Simulation summary

Compound, Symmetry, Case, Method, Average voltage for complete sodium deintercalation [V]
NaLaNiRuO6, P21, element: Na, r2SCAN+U, 3.71
NaMn4O8, I4/m, element: Na, r2SCAN+U, 3.00
NaV2O4, Ama2, element: Na, r2SCAN+U, 3.10
NaYNiRuO6, P21, element: Na, r2SCAN+U, 3.69